Computed values

orthorhombic MgHg2Se2S (space group Cmc2_1) by a search for surface states (r2SCAN+rVV10) => calculated extension of empty surface states into the gap from the conduction band edge 0.00 eV, calculated intrusion of filled surface bands into the bulk gap 0.00 eV, calculated portion of the bandgap spanned by surface states 0.00 eV
tetragonal CaBePH (space group P4/nmm) by a search for surface states (r2SCAN) => calculated extension of empty surface states into the gap from the conduction band edge 0.00 eV, calculated intrusion of filled surface bands into the bulk gap 0.11 eV, calculated portion of the bandgap spanned by surface states 0.11 eV
cubic RaH2 (space group Fm-3m) by a search for surface states (r2SCAN) => calculated extension of empty surface states into the gap from the conduction band edge 0.00 eV, calculated intrusion of filled surface bands into the bulk gap 0.05 eV, calculated portion of the bandgap spanned by surface states 0.05 eV
orthorhombic PbI2 (space group Cccm) by a search for surface states (r2SCAN+rVV10) (remark: may differ on a face or cut of like energy) => calculated extension of empty surface states into the gap from the conduction band edge 0.00 eV, calculated intrusion of filled surface bands into the bulk gap 0.00 eV, calculated portion of the bandgap spanned by surface states 0.00 eV
monoclinic PoO(TeO3) (space group C2/c) by a search for surface states (r2SCAN+rVV10) (remark: may differ on a face or cut of like energy) => calculated extension of empty surface states into the gap from the conduction band edge 0.01 eV, calculated intrusion of filled surface bands into the bulk gap 0.01 eV, calculated portion of the bandgap spanned by surface states 0.02 eV
rhombohedral TlInS2 (space group R-3m) by a search for surface states (r2SCAN) => calculated extension of empty surface states into the gap from the conduction band edge 0.00 eV, calculated intrusion of filled surface bands into the bulk gap 0.00 eV, calculated portion of the bandgap spanned by surface states 0.00 eV
monoclinic ordered CuGaW1.5Mo0.5O8 (space group Pc) by a search for surface states (r2SCAN) (remark: may differ on a face or cut of like energy) => calculated extension of empty surface states into the gap from the conduction band edge 0.00 eV, calculated intrusion of filled surface bands into the bulk gap 0.00 eV, calculated portion of the bandgap spanned by surface states 0.00 eV
rhombohedral In7Te10 (space group R32) by a search for surface states (r2SCAN+rVV10) (remark: may differ on a face or cut of like energy; a learned potential puts a cut that couldn't be used 0.11 J/m² lower) => calculated extension of empty surface states into the gap from the conduction band edge 0.10 eV, calculated intrusion of filled surface bands into the bulk gap 0.04 eV, calculated portion of the bandgap spanned by surface states 0.14 eV
cubic BaH2 (space group Fm-3m) by a search for surface states (r2SCAN) => calculated extension of empty surface states into the gap from the conduction band edge 0.00 eV, calculated intrusion of filled surface bands into the bulk gap 0.00 eV, calculated portion of the bandgap spanned by surface states 0.00 eV
triclinic AgCuMgSiTe3Se (space group P1) by a search for surface states (r2SCAN+rVV10) (remark: may differ on a face or cut of like energy; a learned potential puts a cut that couldn't be used 0.06 J/m² lower) => calculated extension of empty surface states into the gap from the conduction band edge 0.35 eV, calculated intrusion of filled surface bands into the bulk gap 0.15 eV, calculated portion of the bandgap spanned by surface states 0.50 eV
orthorhombic MgZnAl2GeTe3 (space group Pmc2_1) by a search for surface states (r2SCAN) => calculated extension of empty surface states into the gap from the conduction band edge 0.00 eV, calculated intrusion of filled surface bands into the bulk gap 0.00 eV, calculated portion of the bandgap spanned by surface states 0.00 eV